First-principles data

Within vdW-DF2, 1,4-di-tert-butyl-1,4-diazabutadiene adsorbed on bare Cu(111) (coverage 0.67 per nm², intact) is found to have a shortest interfacial N-Cu bond, adsorbate N to substrate Cu of 2.13 Å.